Simulation summary

Crystal; Space group; System; Functional; Remark; Result
MgAl₂Se₄; R3̄m; Li-for-Al substitution (LiAl); the study of a defect in DD-RSH-CAM (with r2SCAN+rVV10's lattice and size correction); -; deepest defect level from the nearest band edge (DD-RSH-CAM) 1.11 eV
PrSeBr; P2₁/c; vacant Se site (VSe); the study of a defect in DD-RSH-CAM (with r2SCAN+rVV10's lattice and size correction); 4f levels left out; "deepest defect level from the nearest band edge (DD-RSH-CAM) 1.24 eV; EC − ED of the anion vacancy (DD-RSH-CAM) 0.76 eV"
BaAgSF; P4/nmm; vacant F site (VF); the study of a defect in DD-RSH-CAM (with r2SCAN's lattice and size correction); -; "deepest defect level from the nearest band edge (DD-RSH-CAM) 0.33 eV; EC − ED of the anion vacancy (DD-RSH-CAM) 0.33 eV"
Mg₃ZnO₄; Cm; interstitial Al (Alᵢ); the study of a defect in DD-RSH-CAM (with r2SCAN's lattice and size correction); -; deepest defect level from the nearest band edge (DD-RSH-CAM) 2.42 eV
cubic gallium arsenide; -; native Ga interstitial (Gaᵢ); the study of a defect in DD-RSH-CAM (with r2SCAN's lattice and size correction); -; deepest defect level from the nearest band edge (DD-RSH-CAM) 0.24 eV
Ba₂CaBi₂; Cmc2₁; native Ba interstitial (Baᵢ); the study of a defect in DD-RSH-CAM (with r2SCAN+rVV10's lattice and size correction); -; deepest defect level from the nearest band edge (DD-RSH-CAM) 0.16 eV
YAG (Y3Al5O12); Ia-3d; interstitial Ho; the study of a defect in DD-RSH-CAM (with r2SCAN's lattice and size correction); -; deepest defect level from the nearest band edge (DD-RSH-CAM) 1.59 eV
ε-InSe; P-6m2; interstitial In; the study of a defect in DD-RSH-CAM (with r2SCAN+rVV10's lattice and size correction); -; deepest defect level from the nearest band edge (DD-RSH-CAM) 0.16 eV